At the revPBE level, the B2 NiAl(1 1 0) surface (Pm-3m) (t_film = 12.3 Å) shows a near-Fermi-level density of states (DOS, window half-width ≈ 0.2 eV) of 0.511 states/eV per atom.
According to GGA-PBE, the (100) surface of VReSi4 (C2/m) (15.3 Å film) has a near-Fermi-level density of states (DOS, window half-width ≈ 0.2 eV) of 0.416 states/eV per atom.
Measurements on MnSi (P213) find an ordered moment of 0.4 μB (cubic B20, for Mn, helimagnetic ordered state). At the GGA-PBE level, B20 MnSi shows a near-Fermi-level density of states (DOS, window half-width ≈ 0.2 eV) of 0.605 states/eV per atom, a spin polarization near EF of -54.59 % and a maximum local spin moment of 1.023 Bohr magnetons.
At the r²SCAN+SOC level, the (100) surface of Nb2Mo3 (C2/m) (13.0 Å film) shows a near-Fermi-level density of states (DOS, window half-width ≈ 0.2 eV) of 0.713 states/eV per atom.
At the GGA-PBE level, intermetallic Al₂Ni (P-3m1) shows a near-Fermi-level density of states (DOS, window half-width ≈ 0.2 eV) of 0.397 states/eV per atom and a mean carrier speed at the Fermi energy of 6.143 10⁵ m/s.
According to GGA-PBE, the (010) surface of FeB-type YNi (Pnma) (4.1 Å film) (remark: doubtful) has a near-Fermi-level density of states (DOS, window half-width ≈ 0.2 eV) of 0.529 states/eV per atom.
At the GGA-PBEsol level, the (11-20) face of CuInO₂ (copper indium oxide) (R3m) (t_film = 5.1 Å) shows a near-Fermi-level density of states (DOS, window half-width ≈ 0.2 eV) of 0.472 states/eV per atom.
According to LDA, CrMnTe₂ (chromium manganese telluride) (P4/mmm) has a near-Fermi-level density of states (DOS, window half-width ≈ 0.2 eV) of 0.545 states/eV per atom, a mean carrier speed at the Fermi energy of 5.468 10⁵ m/s, a spin polarization near EF of 13.44 % and a maximum local spin moment of 4.325 Bohr magnetons.
At the WC level, the (010) surface of PdNiSi2 (Pmn21) (5.4 Å film) shows a near-Fermi-level density of states (DOS, window half-width ≈ 0.2 eV) of 0.727 states/eV per atom.
At the LDA level, intermetallic Cu₃Pt (Pm-3m) shows a near-Fermi-level density of states (DOS, window half-width ≈ 0.2 eV) of 0.420 states/eV per atom.
At the r²SCAN level, the intermetallic AgCoAl(1 0 0) surface (I4mm) (t_film = 5.8 Å) shows a near-Fermi-level density of states (DOS, window half-width ≈ 0.2 eV) of 0.903 states/eV per atom.
According to LDA, the (0 0 1) face of TaSi₂ (tantalum silicide) (Fddd) (t_film = 13.0 Å) has a near-Fermi-level density of states (DOS, window half-width ≈ 0.2 eV) of 0.616 states/eV per atom.
At the GGA-PBEsol level, the anti-NiAs-type NbN(10-10) surface (t_film = 10.3 Å) shows a near-Fermi-level density of states (DOS, window half-width ≈ 0.2 eV) of 0.495 states/eV per atom.
According to GGA-PBEsol, a thin (001)-oriented layer of Al (≈10 Å thick, Al → In substitution at the outermost Al sites) has a near-Fermi-level density of states (DOS, window half-width ≈ 0.2 eV) of 0.430 states/eV per atom.
According to rSCAN, a sheet of NbSTe (R3m) (2 layers) (remark: doubtful: the k-mesh, or the interpolation on it, may be too coarse) has a near-Fermi-level density of states (DOS, window half-width ≈ 0.2 eV) of 1.048 states/eV per atom.
At the GGA-PBE level, the intermetallic Pt₃Au(1 1 1) surface (Pm-3m) (t_film = 6.9 Å) (remark: doubtful) shows a near-Fermi-level density of states (DOS, window half-width ≈ 0.2 eV) of 1.361 states/eV per atom.
According to GGA-PBEsol, RuIrO₄ (ruthenium iridium oxide) (Cmmm) has a near-Fermi-level density of states (DOS, window half-width ≈ 0.2 eV) of 0.465 states/eV per atom, a shear modulus (VRH average) of 102.3 GPa, a Young's modulus E in the Hill approximation of 275.0 GPa, a ν (Hill average) of 0.344, a longitudinal wave velocity of the polycrystalline aggregate of 6.740 km s⁻¹ and a polycrystalline shear wave velocity of 3.288 km s⁻¹.
According to GGA-PBEsol, ScCu2PS2 (I4/mmm) has a near-Fermi-level density of states (DOS, window half-width ≈ 0.2 eV) of 0.741 states/eV per atom.
According to RPBE, L11 NiCu (remark: doubtful) has a near-Fermi-level density of states (DOS, window half-width ≈ 0.2 eV) of 0.814 states/eV per atom and a spin polarization near EF of -21.32 %.
According to r²SCAN, SiWO₄ (Cmmm) has a near-Fermi-level density of states (DOS, window half-width ≈ 0.2 eV) of 0.223 states/eV per atom.
According to GGA-PBE, the (111) surface of Au (Im-3m) (13.1 Å film) has a near-Fermi-level density of states (DOS, window half-width ≈ 0.2 eV) of 0.257 states/eV per atom.
At the PBE+D3(BJ) level, a 2D form of As₄P₃I₃ (Cm) (4L) shows a near-Fermi-level density of states (DOS, window half-width ≈ 0.2 eV) of 0.338 states/eV per atom.
At the GGA-PBEsol level, the (100) surface of TaWSi4 (C2/m) (12.0 Å film) shows a near-Fermi-level density of states (DOS, window half-width ≈ 0.2 eV) of 0.521 states/eV per atom.
At the r²SCAN level, the TiHfCN(11-20) surface (R3m) (t_film = 9.4 Å) shows a near-Fermi-level density of states (DOS, window half-width ≈ 0.2 eV) of 0.371 states/eV per atom.